Calculated properties

[r2SCANh] Cu16Cd7NiSn8S32 (Fmm2) (remark: the magnetic order is undecided): net magnetization = 0.0 Bohr magnetons per atom
[r²SCAN] NaMg2Si3O8(OH) (P-1): net magnetization = 0.0 Bohr magnetons per atom
[r²SCAN] Sr7Mg16TiO24 (Fmm2) (remark: the magnetic order is undecided): net magnetization = 0.0 Bohr magnetons per atom
[r²SCAN] KSrNb2O6 (P4/mmm): net magnetization = 0.0 Bohr magnetons per atom
[r²SCAN] Cd3ZnS4 (P-43m): net magnetization = 0.0 Bohr magnetons per atom
[r²SCAN] Mn6Fe7 (R3m): net magnetization = 0.0 Bohr magnetons per atom
[r²SCAN] PrHfPd6 (P4/mmm) (remark: 4f moments left out): net magnetization = 0.0 Bohr magnetons per atom
[r²SCAN] Cu2Au (Cmcm): net magnetization = 0.0 Bohr magnetons per atom
[r²SCAN] Sc2OsPb (P4/mmm): net magnetization = 0.0 Bohr magnetons per atom
[r2SCANh] ZnIn2GeN4 (I-42m): net magnetization = 0.0 Bohr magnetons per atom
[LDA] Bi3TeS6 (P21/m): net magnetization = 0.0 Bohr magnetons per atom
[r²SCAN] hexagonal Y3Ge5 (P-62c): net magnetization = 0.0 Bohr magnetons per atom